At the HSE level, a P-for-N substitution next to interstitial N in wurtzite gallium nitride (charge 0, spin 1/2, about Cs symmetry, nucleus: Ga with 4 N at 1.93 to 1.96 Å, 5.07 Å from the atom with the most spin, mean of 2 alike) (remark: the isotropic part lacks core polarization) shows a ⁶⁹Ga A-tensor eigenvalue of least magnitude of 21.8 MHz, a ⁶⁹Ga A-tensor eigenvalue of intermediate magnitude of 21.9 MHz and a largest-magnitude principal value of the ⁶⁹Ga hyperfine tensor of 27.6 MHz.
According to HSE, an In-for-Ga substitution next to a S-for-O substitution in β-gallium oxide (charge +1, spin 1/2, on the O site with 3 Ga at a mean 1.91 Å and the Ga site with 6 O at a mean 2.00 Å, about C1 symmetry, nucleus: Ga with 5 O at 1.93 to 2.08 Å and 1 S at 2.34 Å, 2.34 Å from the atom with the most spin) (remark: this charge is never the stable one; the isotropic part lacks core polarization) has a ⁶⁹Ga A-tensor eigenvalue of least magnitude of -27.4 MHz, a ⁶⁹Ga A-tensor eigenvalue of intermediate magnitude of -28.3 MHz and a largest-magnitude principal value of the ⁶⁹Ga hyperfine tensor of -29.1 MHz.